[r²SCAN+rVV10] organosilicate glass (SiCOH) with CH3/Si = 2/3 (Si27C18O45H54 model), reaction Si-CH3 + CH3OH → Si-OCH3 + CH4 of one molecule with one Si-CH3 bond, at one 1.84 Å bond picked for a low transition state and for a low product, with the attacked Si bonded to 3 O and 1 C, and the leaving C to 3 H and 1 Si at angles of 109°, 112° and 112° to the bond (remark: the glass is a bond-switching model): zero-point energy correction to the pre-reaction complex energy (relative to the free gas and the empty glass) = 0.05 eV, zero-point energy (ZPE) contribution to the transition state energy, referenced to the isolated molecule and the empty glass = -0.07 eV, ZPE-corrected minus uncorrected reaction energy (relative to the free gas and the empty glass, by-product released to the gas phase) = -0.01 eV
[r²SCAN+rVV10] hydrogenated amorphous silicon-carbon alloy (a-SiC:H) with 42 at.% H (model composition Si40C44H60), reaction Si-H + NH3 → Si-NH2 + H2 of one molecule with one Si-H bond, at one 1.5 Å bond picked for a low transition state, with the attacked Si bonded to 1 H and 3 C, and the leaving H to 1 Si (remark: the glass is a bond-switching model): zero-point energy correction to the pre-reaction complex energy (relative to the free gas and the empty glass) = 0.07 eV, ZPE-corrected minus uncorrected reaction energy (relative to the free gas and the empty glass, by-product released to the gas phase) = -0.18 eV
[r²SCAN+rVV10] ZrSiO4 in non-crystalline form, reaction Zr-O + H2O → Zr-OH + H-O of one molecule with one Zr-O bond, at one 2.02 Å bond picked for a low product, with the attacked Zr bonded to 6 O, and the leaving O to 3 Zr at angles of 92° and 159° to the bond (remark: a learned potential made the glass; other bonds change too): zero-point energy correction to the pre-reaction complex energy (relative to the free gas and the empty glass) = 0.13 eV
[r²SCAN+rVV10] borophosphosilicate glass (BPSG) with 3 B and 2 P atoms per 14 Si atoms (Si28B6P4O75 cell), reaction B-O + HF → B-F + H-O of one molecule with one B-O bond, at one 1.37 Å bond picked for a low transition state, with the attacked B bonded to 3 O, and the leaving O to 1 B and 1 Si at an angle of 127° to the bond (remark: the glass is a bond-switching model): zero-point energy correction to the pre-reaction complex energy (relative to the free gas and the empty glass) = 0.07 eV, zero-point energy (ZPE) contribution to the transition state energy, referenced to the isolated molecule and the empty glass = -0.02 eV, ZPE correction to ΔE_rxn (relative to the separated gas molecule and glass) = 0.10 eV